Computed values

LAK on r2SCAN geometries run on melt-quenched amorphous InGaZnO4 (quench rate 270 K/ps), O atom (neighbours Ga at 1.82 Å (which has 3 O), Zn at 1.95 Å (4 O), In at 2.18 Å (6 O); 2.9 Å from the defect) at interstitial H (charge -1; as H on metal; nearest metals Ga at 1.6 Å, Ga at 2.3 Å, In at 2.5 Å, Ga at 3.0 Å and Ga at 3.2 Å) (remark: such values missed their lab check; a learned potential made the glass; usually not the lowest form at this charge) finished: quadrupole coupling C_Q of ¹⁷O = 5.87 MHz, field-gradient asymmetry η = 0.31
DD-r2SCAN run on monoclinic hafnium oxide, interstitial Ru, total magnetic moment 0 μB for q = 0 and 1 μB for q = -1, metastable configuration at q = -1 (remark: one charge is never the lowest (negative U); such barriers missed their lab check, and real ones can be far lower) finished: Marcus capture barrier (electron capture at charge 0) = 0.00 eV
DFT-r2SCAN run on amorphous In-Ga-Zn oxide (In:Ga:Zn = 1:1:2), O vacancy (charge +1; the missing O was bonded to 2 Ga and 1 Zn; nearest metals Ga at 1.5 Å, Ga at 1.8 Å, Zn at 2.0 Å, In at 3.2 Å and Zn at 3.2 Å) (remark: not checked against measurements; a learned potential made the glass; the structure isn't a minimum in HSE06; this form is never the stable one in HSE06) finished: standard deviation of the whole ESR pattern from In, Ga and H hyperfine splittings = 49.1 mT, standard deviation of the whole ESR pattern from In, Ga and H hyperfine splittings (without the nucleus that adds most) = 16.7 mT, participation ratio of the spin (as a share of a cell of about 160 atoms) = 0.057
DD-r2SCAN run on α-quartz silica in P3_221, interstitial Ir, total magnetic moment 1 μB for q = +2 and 2 μB for q = +1, metastable configuration at q = +1 (remark: a lower electronic state was found; such barriers missed their lab check, and real ones can be far lower) finished: classical capture barrier from the configuration-coordinate curves (hole capture at charge +1) = 2.42 eV, Marcus capture barrier (hole capture at charge +1) = 0.72 eV
r2SCAN on r2SCAN+rVV10 geometries run on H-terminated Si(100)-(2×1) (one H per dimer atom), Mg atom (in C5H5Mg; bonded to 5 C, and to Si of the surface) of the adsorbed product of the step Si-H* + MgCp2 → Si-Mg(C5H5)* + CpH, surface concentration Γ = 0.85 nm⁻² (remark: the product may have lower forms) finished: Bader charge of Mg (ground state) = 1.51 e, Bader charge of Mg (with the core hole, counting its charge) = 1.39 e, adsorbate's gain of Bader electrons with the core hole (which overstates the charge transfer) = 0.79
r2SCAN+rVV10 run on polar orthorhombic (Pca21) Hf0.5Zr0.5O2 with Ga on 6.25% of the cation sites and compensating vacancies on 1.56% of the O sites, (001) film at +1% biaxial strain, one quasi-random Hf15Zr15Ga2O63 cell, lowest unconstrained path found for polarization reversal in 32 formula units finished: volume per cation site (at the transition state) = 34.03 Å³, calculated band gap (at the transition state) = 3.88 eV
rev-vdW-DF2//r2SCAN+rVV10 run on Ru(0001) with 8.9×10¹⁴ F/cm² on its terrace, etch step *RuF4 + *F → RuF5(g) (the Ru is an adatom, and takes F from the terrace), surface unit cell of 1.01 nm² (remark: not checked against measurements; its electronic state is in doubt) finished: reaction energy (to the adsorbed product in its lowest form found) = -0.23 eV
PBEsol ΔSCF on r2SCAN+rVV10 geometries run on p(2×2) asymmetric-dimer reconstruction of clean Ge(100), F atom (bonded to Ge of the surface; F-surface Ge 1.76 Å) of reacted XeF2 (split into Xe (with no bond to the surface) and 2 × F (on Ge)), surface concentration Γ = 0.78 nm⁻² (remark: not checked against measurements; other products may be lower) finished: core-level F 1s binding-energy shift (relative to F bonded to Xe in gaseous XeF2) = -2.57 eV